The (100) surface of Sr3Au2In7 [C2/m] (10.0 Å film) was studied in HSE06, where its electronic DOS in a window of about ±0.2 eV centered on the Fermi energy equals 0.430 states/eV per atom. A (110) slab of Mn$_{2}$GaGe [I4mm, #107] (5.7 Å thick) was studied in r2SCAN, where its mean nearest-neighbour distance equals 2.520 Å, its film thickness (nucleus to nucleus) equals 4.439 Å and its minimum distance between any two atoms equals 2.409 Å. Within PBEsol, a (001) slab of Mo$_{4}$AlS$_{8}$ [I$\bar{4}$m2, #119] (14.5 Å thick) is found to have a surface energy of 0.52 J m⁻². Within HISS, Ti$_{4}$RhCo [P4/mmm, #123] is found to have an electronic DOS in a window of about ±0.4 eV centered on the Fermi energy of 0.444 states/eV per atom and a spin polarization P close to the Fermi level of 11.97 %.